Compound & Space group & Case & Theory & Remark & Result \\
\hline
monoclinic hafnium dioxide & P21/c & O(i) center & hybrid DFT (HSE06) & - & metastable (0/−1) acceptor level above the valence band 2.88 eV; metastable (0/−1) acceptor level below the conduction band 2.81 eV; metastable (−1/−2) double acceptor level above the valence band 2.09 eV; metastable (−1/−2) double acceptor level below the conduction band 3.60 eV \\
HZO & Pc & Ga(Hf) center, an ordered alloy & PBE0 & - & metastable (−1/−2) double acceptor level above the valence band 5.84 eV \\
A-type lanthanum(III) oxide & - & H(i)–N(O) pair & DFT (r2SCAN) & N_O–H_i(+5) may not be converged & metastable (+5/+4) transition level above the valence band 0.84 eV \\
alpha-Al2O3 & R-3c & Ge on Al's site next to Zn on Al's site & DFT (r2SCAN) & - & metastable (0/−1) acceptor level above the valence band 5.71 eV; metastable (−1/−2) double acceptor level above the valence band 4.98 eV; metastable (−2/−3) triple acceptor level above the valence band 7.26 eV \\
monoclinic zirconium oxide & - & Ta(Zr)–Ca(Zr) pair & hybrid DFT (HSE06) & - & metastable (0/−1) acceptor level above the valence band 0.69 eV; metastable (0/−1) acceptor level below the conduction band 4.51 eV \\